With transition-state theory on r²SCAN+rVV10, we obtain for the reaction Si-O + HF → Si-F + H-O of one molecule with one Si-O bond in porous OSG (SiCOH) with CH3/Si = 2/3 (Si27C18O45H54 cell) (attack at the Si of one SiO3C1 unit, 1.62 Å bond picked for low saddle-point energy, leaving O shared by 2 Si with a bridging angle of 136°) (remark: not checked against measurements; the glass is a bond-switching model; the highest of 2 saddles; no tunnelling or back reaction) a log10 of the pre-exponential factor in s⁻¹ at 900 °C, including the zero-point contribution of 12.1.
Calculations on the reaction Si-OH + H2O → Si-OH + H2O of one molecule with one Si-OH bond in amorphous SiO2 containing one OH for every six silicon atoms (simulated as Si36O75H6) (one representative site: d(Si–O) = 1.61 Å, ∠Si–O–H = 127°, attacked Si neighbors 4 O, leaving O neighbors 1 H + 1 Si) with transition-state theory on r²SCAN+rVV10 (remark: not checked against measurements; the glass is a bond-switching model; no tunnelling or back reaction) yield a log10 of the pre-exponential factor in s⁻¹ at 900 °C, including the zero-point contribution of 11.4.
Calculations on the reaction B-C + NH3 → B-NH2 + H-C of one molecule with one B-C bond in amorphous SiBCN with 8% H (modelled as Si28B24N54C8H10) (at one 1.55 Å bond picked as typical, with the attacked B bonded to 2 N and 1 C, and the leaving C to 2 B and 2 Si at angles of 99°, 111° and 118° to the bond) with transition-state theory on r²SCAN+rVV10 (remark: not checked against measurements; the glass is a bond-switching model; other bonds change too; includes the molecule's move from another atom, where it may react more easily; no tunnelling or back reaction) yield a log10 of the pre-exponential factor in s⁻¹ at 25 °C, including the zero-point contribution of 15.6, a log10 of the pre-exponential factor in s⁻¹ at 400 °C, including the zero-point contribution of 14.2 and a log10 of the pre-exponential factor in s⁻¹ at 900 °C, including the zero-point contribution of 13.9.
With transition-state theory on r²SCAN+rVV10, we obtain for the reaction Si-O + NH3 → Si-NH2 + H-O of one molecule with one Si-O bond in phosphosilicate glass with one P to eight Si (modelled as Si32P4O74) (at one 1.6 Å bond picked as typical, with the attacked Si bonded to 4 O, and the leaving O to 2 Si at an angle of 161° to the bond) (remark: not checked against measurements; the glass is a bond-switching model; the attacked bond doesn't fully break; no tunnelling or back reaction) a log10 of the pre-exponential factor in s⁻¹ at 25 °C, including the zero-point contribution of 11.2, a log10 of the first-order rate constant in s⁻¹ at 400 °C for a molecule adjacent to the bond of -7.2, a log₁₀ k_eff (effective rate per bond in s⁻¹, equilibrium with 1 bar gas, 400 °C) of -10.4, a log10 of the pre-exponential factor in s⁻¹ at 400 °C, including the zero-point contribution of 10.7, a log10 of the first-order rate constant in s⁻¹ at 900 °C for a molecule adjacent to the bond of 0.2 and a log₁₀ k_eff (effective rate per bond in s⁻¹, equilibrium with 1 bar gas, 900 °C) of -3.9.